DFT results

Hg6S5Se (C222) | PET-OMat-S+D3(BJ) (machine-learned potential) | GH 16.14 GPa | E_VRH 44.03 GPa | Poisson's ratio (Voigt–Reuss–Hill average) 0.364 | polycrystalline longitudinal sound velocity 3.163 km s⁻¹ | isotropic aggregate VS 1.464 km s⁻¹ | Debye temperature derived from elastic moduli 164.7 K
Lu2RuP (Amm2) | PET-OMAD-S (machine-learned potential) (remark: doubtful: it relaxed to a cell whose proportions differ from the given one's by over 8%) | GH 40.77 GPa | E_VRH 107.7 GPa | Poisson's ratio (Voigt–Reuss–Hill average) 0.321 | polycrystalline longitudinal sound velocity 3.826 km s⁻¹ | isotropic aggregate VS 1.963 km s⁻¹ | Debye temperature derived from elastic moduli 245.7 K
AgCuNb (P63/mmc) | MACE-MPA-0 (machine-learned potential) | GH 49.18 GPa | E_VRH 134.2 GPa | highest phonon frequency at q = 0 for the cell used in the calculation 211.5 cm^-1 | formation energy referenced to the P6/mmm phases of NbCu2 and NbAg2 30.33 meV/atom | Poisson's ratio (Voigt–Reuss–Hill average) 0.365 | polycrystalline longitudinal sound velocity 4.969 km s⁻¹
NbTaW2Si2 (Fmm2) | PET-OMat-S (machine-learned potential) | GH 114.7 GPa | E_VRH 296.3 GPa | Poisson's ratio (Voigt–Reuss–Hill average) 0.291 | polycrystalline longitudinal sound velocity 5.584 km s⁻¹ | isotropic aggregate VS 3.030 km s⁻¹ | Debye temperature derived from elastic moduli 404.1 K
Ti5S4 (I4/m) | PET-OMat-S (machine-learned potential) | GH 53.62 GPa | E_VRH 136.0 GPa | C11 149.0 GPa | C12 92.39 GPa | C13 50.02 GPa | C33 199.3 GPa
SnSi4GeC4 (Cm) | PET-MAD-S 1.6 (machine-learned potential) | GH 120.2 GPa | E_VRH 289.6 GPa | highest phonon frequency at q = 0 for the cell used in the calculation 822.1 cm^-1 | formation energy referenced to the Imm2 phases of SnSi4Ge5 and SnSi4C5 205.8 meV/atom | Poisson's ratio (Voigt–Reuss–Hill average) 0.205 | empirical-model Hv 18.15 GPa
Zn3AuIr2 (Cmmm) | PET-OMAD-S (machine-learned potential) | GH 69.27 GPa | E_VRH 185.6 GPa | Poisson's ratio (Voigt–Reuss–Hill average) 0.340 | polycrystalline longitudinal sound velocity 4.291 km s⁻¹ | isotropic aggregate VS 2.112 km s⁻¹ | Debye temperature derived from elastic moduli 294.0 K
BaSnBiTaO6 (Cm) | SevenNet-0 (machine-learned potential) | GH 20.55 GPa | E_VRH 56.00 GPa | Poisson's ratio (Voigt–Reuss–Hill average) 0.363 | polycrystalline longitudinal sound velocity 3.570 km s⁻¹ | isotropic aggregate VS 1.657 km s⁻¹ | Debye temperature derived from elastic moduli 218.4 K